crystal, symmetry, system, method, remark, result
Mn3InC (1 0 0), "Pm-3m, No. 221", -, "PET-MAD, on structures that it relaxed and DFT didn't", "on the Mn2C side of (100), with the saddle 0.56 eV below the gas", MLIP activation barrier E_a for H2 dissociation from the gas phase at MLIP-optimized geometries 0.00 eV
ZrAgAu, I4mm, (110) surface, "PET-MAD (on structures that it relaxed, not DFT)", -, MLIP activation barrier E_a for H2 dissociation from the gas phase at MLIP-optimized geometries 0.03 eV; activation energy for H2* dissociation (ML potential energies and geometries) 0.44 eV